Calculated properties

r2SCAN gives Sr4V3O10 (space group I4/mmm) a density of 5.37 g cm⁻³, a formation energy ΔEcp relative to the most competing phases of 0 meV/atom and a cohesive energy (E_coh) of 5.96 eV/atom. r2SCAN gives Ca₇Sc₂O₁₀ (space group C2/m, #12) a density of 3.37 g cm⁻³, a formation energy ΔEcp relative to the most competing phases of 28 meV/atom and a cohesive energy (E_coh) of 6.05 eV/atom. rev-vdW-DF2 gives L-SbOF (space group Pnma) a density of 4.97 g cm⁻³. r2SCAN gives GaO (space group Pbca, #61) a density of 4.97 g cm⁻³, a formation energy ΔEcp relative to the most competing phases of -30 meV/atom and a cohesive energy (E_coh) of 4.61 eV/atom.